Calculated properties

Calculations on monoclinic La2IrPd (P2_1/m) with PET-MAD-S 1.6 (machine-learned potential) yield an isotropic shear modulus μ (Hill approximation) of 18.08 GPa, a Hill Young's modulus EH of 50.18 GPa, a Poisson's ratio from the Hill-averaged bulk and shear moduli of 0.388, a polycrystalline P-wave velocity of 3.150 km s⁻¹, a shear sound speed (polycrystalline) of 1.349 km s⁻¹ and a Debye temperature from elastic constants of 157.2 K.
Calculations on a neutral tungsten vacancy in monoclinic SrW2O6 (C2/m) (27-atom host supercell) with optB88-vdW yield a calculated maximum gap around the Fermi energy of 3.599 eV and a calculated energy of the lowest unoccupied state relative to the highest occupied state of 3.599 eV.
With mBEEF, we obtain for a neutral K vacancy in K2NaBi (P63/mmc) (32-atom cell, from the pure elements) (remark: doubtful: it includes the strain energy of another functional's geometry) an E_f of 1.18 eV.
With DFT-PBEsol, we obtain for iridium replacing titanium (next to 9 Pd and 5 Ti) in tetragonal Ti3Pd5 (P4/mmm) (sublattice concentration 1/12) a mean density of states in a window of roughly ±0.4 eV centred on EF of 0.684 states/eV per atom.
Calculations on a (100)-oriented orthorhombic CdHgSSe surface (Pmn2_1) (film thickness 4.2 Å) with DFT-HSE06 yield an average distance from each atom to its closest neighbor of 2.489 Å, a film thickness t from the outermost nuclear positions of 2.663 Å and a minimum interatomic distance of 2.449 Å.
Calculations on a (101)-oriented tetragonal Ti5CuAl4 surface (P4/mmm) (film thickness 11.1 Å) with DFT-r2SCAN yield a γ_surf of 2.21 J/m².
Calculations on antimony replacing tellurium (next to 6 Pb) in rhombohedral Pb3SnSe2Te2 (R3m) (sublattice concentration 1/8) with DFT-PBEsol yield a substitution energy of 1.14 eV.
Calculations on nitrogen replacing carbon (next to 4 Si) in orthorhombic GeSi2C2Sn (Pmm2) (sublattice concentration 1/8) with SOGGA yield a substitution energy of -0.79 eV.
Calculations on the (110) surface of Ag2GeSiS4 (Pmn21) (10.3 Å film) with LAK (remark: doubtful: it includes the strain energy of another functional's geometry) yield a γ_surf of 0.18 J/m².
With DFT (LDA), we obtain for BaTa2Se6 (C2/m) (remark: doubtful: it includes the strain energy of another functional's geometry) a ΔHf of -0.83 eV per atom.
With PET-MAD-S 1.6 (machine-learned potential), we obtain for Sn substituting for As (site 2 of 2) in Ga6P3As2Sb (Cm) (1 in 6) a substitution energy of 1.83 eV.
Calculations on cobalt replacing nickel in rhombohedral LaNi2Ga (R-3m) (sublattice concentration 1/16) with DFT-r2SCAN yield a mean density of states in a window of roughly ±0.4 eV centred on EF of 0.685 states/eV per atom.
With TM, we obtain for a (010)-oriented orthorhombic PtSi2 surface (Pnnm) (film thickness 12.0 Å) a mean density of states in a window of roughly ±0.2 eV centred on EF of 0.443 states/eV per atom.
With DFT-r2SCAN, we obtain for a neutral tungsten vacancy (site 1 of 2) in orthorhombic TiW2NbO8 (Pmmm) (36-atom supercell, elemental reference states) an E_f of 0.08 eV.
Calculations on a neutral gallium-on-phosphorus antisite (next to 2 Ga and 2 In) in orthorhombic In5GaP2Sb4 (Pmm2) (24-atom supercell, elemental reference states) with DFT-r2SCAN yield an E_f of 1.23 eV.
With HISS+SOC, we obtain for a (001)-oriented tetragonal TaNb2 surface (I4/mmm) (film thickness 14.8 Å) a mean density of states in a window of roughly ±0.2 eV centred on EF of 0.819 states/eV per atom.
With DFT-HSE06, we obtain for tetragonal Ba2Sr4Bi3O2 (I4/mmm) (remark: doubtful: it includes the strain energy of another functional's geometry) a ΔHf of -1.63 eV per atom.
Calculations on a (101)-oriented tetragonal Fe5Co4Pd surface (P4/m) (film thickness 10.4 Å) with DFT-PBEsol yield a workfunction of 4.33 eV.
Calculations on a (11-20)-oriented trigonal Ca2TeCl2 surface (P-3m1) (film thickness 9.0 Å) with HSE03 yield an electron affinity χ of 1.93 eV.
Calculations on monoclinic Hf2Zr4Nb2CN7 (Cm) (dopants far apart) with DFT-PBEsol yield a mean density of states in a window of roughly ±0.4 eV centred on EF of 0.357 states/eV per atom and a pair interaction energy (negative = attractive) of -0.033 eV.
Calculations on orthorhombic La2PtPd2 (Immm) with HSE12s+SOC yield a calculated VBM–CBM gap of 0.00 eV.
Calculations on a neutral selenium vacancy (site 1 of 4) in trigonal SnPt3Se8 (P-3m1) (36-atom host supercell) with HSE12 yield a mean density of states in a window of roughly ±0.4 eV centred on EF of 0.159 states/eV per atom.
Calculations on the (001) surface of Sc3Au2Ga4 (C2/m) (21.9 Å film) with HSE12s (remark: doubtful: it includes the strain energy of another functional's geometry) yield a γ_surf of 1.14 J/m².
Calculations on ruthenium replacing zinc in ordered chalcopyrite zinc tin phosphide (sublattice concentration 1/8) with DFT-PBEsol (remark: doubtful) yield a substitution energy of 1.10 eV.
With DFT (LDA), we obtain for a (110)-oriented tetragonal Co3CuAl4 surface (P4/mmm) (film thickness 4.0 Å) (remark: doubtful: it includes the strain energy of another functional's geometry) a γ_surf of 2.37 J/m².
With DFT-r2SCAN, we obtain for a neutral magnesium-on-silver antisite (8-fold site) in trigonal Mg4Au2Ag3 (P-3m1) (36-atom host supercell) a mean density of states in a window of roughly ±0.4 eV centred on EF of 0.257 states/eV per atom.
With DFT-PBEsol, we obtain for a (11-20)-oriented rhombohedral RbWCl6 surface (R-3m) (film thickness 4.7 Å) a mean density of states in a window of roughly ±0.2 eV centred on EF of 1.638 states/eV per atom.
Calculations on trigonal MgZnSe2 (P3m1) with PET-OMat-S+D3(BJ) (machine-learned potential) yield a second-order elastic constant C44 of 14.46 GPa and a Poisson's ratio from the Hill-averaged bulk and shear moduli of 0.346.
Calculations on a (010)-oriented monoclinic CoCu3 surface (C2/m) (film thickness 6.1 Å) with HISS (remark: doubtful: it includes the strain energy of another functional's geometry) yield a γ_surf of 1.09 J/m².
Calculations on a (110)-oriented cubic HfZrMoIr surface (F-43m) (film thickness 4.6 Å) with TASK yield a workfunction of 3.74 eV.
With DFT-r2SCAN, we obtain for gallium replacing tin in hexagonal RbSnBi (P6_3mc) (sublattice concentration 1/8) an a of 4.585 Å, a lattice parameter c of 13.49 Å, a mean dopant-site bond length (CN = 3) of 2.840 Å and a ΔV_atom/V_atom of -0.704 %.
Calculations on Ba3Mg2Zn (P4/mmm) with DFT-HSE06 yield a mean density of states in a window of roughly ±0.4 eV centred on EF of 0.788 states/eV per atom.